Ba<sub>2</sub>SCl<sub>2</sub> (P-3m1); HSE06+BSE; binding energy E<sub>bind</sub> of the lowest momentum-direct exciton 0.853 eV; first bright exciton energy E<sub>X</sub> 3.855 eV; refractive index at λ = 589 nm from the Bethe–Salpeter equation 2.047
arsenic(III) fluoride (AsF<sub>3</sub>) (Ama2); HSE06+BSE; binding energy E<sub>bind</sub> of the lowest momentum-direct exciton 2.061 eV; first bright exciton energy E<sub>X</sub> 5.029 eV; refractive index at λ = 589 nm from the Bethe–Salpeter equation 1.662
low cristobalite (silicon dioxide), +1% isotropic strain within the (001) plane; G0W0+BSE; binding energy E<sub>bind</sub> of the lowest momentum-direct exciton 1.321 eV; refractive index at λ = 589 nm from the Bethe–Salpeter equation 1.464 [experimental value: unstrained SiO2 (low-cristobalite, P41212): refractive index 1.487 (at 589 nm, 298 K, synthetic, mean index, white light, immersion); unstrained SiO2 (α-quartz, P3121): exciton binding energy 0.6 eV (single crystal, approximate, absorption edge minus first exciton peak)]
alpha-BiBO (C2); HSE06+BSE; binding energy E<sub>bind</sub> of the lowest momentum-direct exciton 0.842 eV; first bright exciton energy E<sub>X</sub> 4.900 eV; refractive index at λ = 589 nm from the Bethe–Salpeter equation 1.996 [experimental value: refractive index 1.757 (single crystal, at 1064 nm, least principal value, 298 K)]
delafossite AgAlO2 (R-3m); HSE06+BSE; binding energy E<sub>bind</sub> of the lowest momentum-direct exciton 0.409 eV; first bright exciton energy E<sub>X</sub> 3.916 eV; refractive index at λ = 589 nm from the Bethe–Salpeter equation 2.477
CsPbInCl<sub>6</sub> (P312); HSE06+BSE; binding energy E<sub>bind</sub> of the lowest momentum-direct exciton 1.370 eV; first bright exciton energy E<sub>X</sub> 3.421 eV; refractive index at λ = 589 nm from the Bethe–Salpeter equation 1.915
orthorhombic silicon disulfide, ε_[100] = -1.5%, uniaxial; HSE06+BSE; binding energy E<sub>bind</sub> of the lowest momentum-direct exciton 1.143 eV; refractive index at λ = 589 nm from the Bethe–Salpeter equation 2.200
wolframite indium tantalate; HSE06+BSE; binding energy E<sub>bind</sub> of the lowest momentum-direct exciton 0.538 eV; refractive index at λ = 589 nm from the Bethe–Salpeter equation 2.251
AgNaSn<sub>2</sub>F<sub>6</sub> (R3); HSE06+BSE; binding energy E<sub>bind</sub> of the lowest momentum-direct exciton 1.478 eV; first bright exciton energy E<sub>X</sub> 2.927 eV; refractive index at λ = 589 nm from the Bethe–Salpeter equation 2.008
quicklime (CaO), under uniaxial strain of +1.6% in the [110] direction, other dimensions fixed; HSE06+BSE; binding energy E<sub>bind</sub> of the lowest momentum-direct exciton 0.481 eV; first bright exciton energy E<sub>X</sub> 5.156 eV; refractive index at λ = 589 nm from the Bethe–Salpeter equation 2.018 [experimental value: unstrained CaO (cubic, Fm-3m): refractive index 1.838 (at 589 nm, 298 K)]
Rb<sub>2</sub>LiAlF<sub>6</sub> (P-3m1); HSE06+BSE; binding energy E<sub>bind</sub> of the lowest momentum-direct exciton 1.847 eV; first bright exciton energy E<sub>X</sub> 7.674 eV; refractive index at λ = 589 nm from the Bethe–Salpeter equation 1.435
BaPbBO<sub>3</sub>Br (P3), -1.2% isotropic strain within the (0001) plane; HSE06+BSE; binding energy E<sub>bind</sub> of the lowest momentum-direct exciton 1.097 eV; first bright exciton energy E<sub>X</sub> 4.313 eV; refractive index at λ = 589 nm from the Bethe–Salpeter equation 1.999
BeMg<sub>2</sub>O<sub>3</sub> (Imm2); HSE06+BSE; binding energy E<sub>bind</sub> of the lowest momentum-direct exciton 0.719 eV; first bright exciton energy E<sub>X</sub> 5.123 eV; refractive index at λ = 589 nm from the Bethe–Salpeter equation 1.781
elpasolite Cs<sub>2</sub>KScCl<sub>6</sub>; HSE06+BSE; binding energy E<sub>bind</sub> of the lowest momentum-direct exciton 2.054 eV; first bright exciton energy E<sub>X</sub> 4.126 eV; refractive index at λ = 589 nm from the Bethe–Salpeter equation 1.778
Ca<sub>5</sub>B<sub>3</sub>O<sub>9</sub>F (Cm), at 2 GPa; HSE06+BSE; binding energy E<sub>bind</sub> of the lowest momentum-direct exciton 0.860 eV; refractive index at λ = 589 nm from the Bethe–Salpeter equation 1.750
RbLiGeF6 (P312); HSE06+BSE; binding energy E<sub>bind</sub> of the lowest momentum-direct exciton 3.096 eV; first bright exciton energy E<sub>X</sub> 6.541 eV; refractive index at λ = 589 nm from the Bethe–Salpeter equation 1.439